Computed values

## Sc2Co5GeB2 (P4/mbm, No. 127)
DFT-r2SCAN results
magnitude of the Ge quadrupole coupling constant: 36.7 MHz
highest-frequency Ge NQR line: 6.11 MHz
electric field gradient V_zz at B: 0.17 ×10²¹ V/m²
EFG asymmetry (B): 0.99
magnitude of the B quadrupole coupling constant: 0.169 MHz
highest-frequency B NQR line: 0.097 MHz

## Na2NiAlF7 (Imma, No. 74)
r²SCAN+U results
magnitude of the Al quadrupole coupling constant: 1.82 MHz
highest-frequency Al NQR line: 0.544 MHz

## Sn(SeO3)2 (Pa-3, No. 205)
DFT-r2SCAN results
magnitude of the O quadrupole coupling constant: 8.94 MHz
highest-frequency O NQR line: 2.61 MHz

## Ba5Nb3O3F20 (P6_3/m, No. 176)
DFT-r2SCAN results
magnitude of the O quadrupole coupling constant: 2.41 MHz
highest-frequency O NQR line: 0.719 MHz

## La2PtAl3 (R-3m, No. 166)
DFT-r2SCAN results
magnitude of the Al quadrupole coupling constant: 4.73 MHz
highest-frequency Al NQR line: 1.42 MHz

## Li2MnCr(PO4)2 (P2_1/m, No. 11)
r²SCAN+U results
magnitude of the Cr quadrupole coupling constant: 30.4 MHz
highest-frequency Cr NQR line: 15.3 MHz

## TaNb4Zn (P4/mmm, No. 123)
DFT-r2SCAN results
magnitude of the Zn quadrupole coupling constant: 3.44 MHz
highest-frequency Zn NQR line: 1.03 MHz

## CaMn2ZrO6 (R3, No. 146)
r²SCAN+U results
magnitude of the Zr quadrupole coupling constant: 42.4 MHz
highest-frequency Zr NQR line: 12.7 MHz

## Ta2Co2Pd (P4/mbm, No. 127)
DFT-r2SCAN results
magnitude of the Co quadrupole coupling constant: 81.4 MHz
highest-frequency Co NQR line: 17.4 MHz
electric field gradient V_zz at Pd: 5.86 ×10²¹ V/m²
EFG asymmetry (Pd): 0.00
magnitude of the Pd quadrupole coupling constant: 93.5 MHz
highest-frequency Pd NQR line: 28.0 MHz

## IrSI (Pmmn)
r²SCAN+rVV10 results
magnitude of the I quadrupole coupling constant: 957 MHz
highest-frequency I NQR line: 287 MHz

## TlPdPS4 (I4/mcm)
r²SCAN+rVV10 results
magnitude of the S quadrupole coupling constant: 24.2 MHz
highest-frequency S NQR line: 13.5 MHz

## CeIn2GaCl6 (P2_1/c, No. 14)
r²SCAN+U results
magnitude of the Ga quadrupole coupling constant: 3.94 MHz
highest-frequency Ga NQR line: 2.03 MHz